Calculated properties

[DFT (PBE)] CaGeN2 [No. 122]: formation energy = -0.6 eV per atom
[r²SCAN+rVV10] Cs4Cu2Cd5Se8 [No. 111]: magnetic moment = 0.0 μB per atom